Computed values

With r²SCAN, we obtain for ScGaO2 (space group P21/c) a density of 4.56 g/cm^3, an energy above the lowest-energy combination of other phases of 141 meV/atom, a cohesive energy per atom of 5.85 eV atom⁻¹ and a total DOS at the Fermi energy of 0.07 per eV per atom.

Calculations on CaCuMgVSe4 (space group P1) with r²SCAN yield a density of 4.83 g/cm^3, an energy above the lowest-energy combination of other phases of 92 meV/atom and a cohesive energy per atom of 4.04 eV atom⁻¹.

Calculations on GaHfN (space group P3m1, trigonal) with r²SCAN yield a density of 10.11 g/cm^3, an energy above the lowest-energy combination of other phases of 237 meV/atom, a cohesive energy per atom of 5.71 eV atom⁻¹ and a total DOS at the Fermi energy of 0.24 per eV per atom.

With r²SCAN, we obtain for Sc2MoO5 (space group P4/m, tetragonal) a density of 4.84 g/cm^3, an energy above the lowest-energy combination of other phases of 117 meV/atom and a cohesive energy per atom of 6.57 eV atom⁻¹.